DFT results

When a neutral vacancy on the titanium sublattice (v<sub>Ti</sub>) in rhombohedral Zr<sub>2</sub>Ti<sub>2</sub>VC<sub>5</sub> in R-3m (40-atom supercell, referenced to the pure elements) is calculated with MACE-MPA-0 (machine-learned potential), the defect formation energy is 7.26 eV. When a (10-10)-oriented slab of GdPdSb (thickness ≈ 8 Å, Ni substituted for the outermost Pd) is calculated with DFT-HSE06 (remark: doubtful), the calculated VBM–CBM gap is 0.41 eV.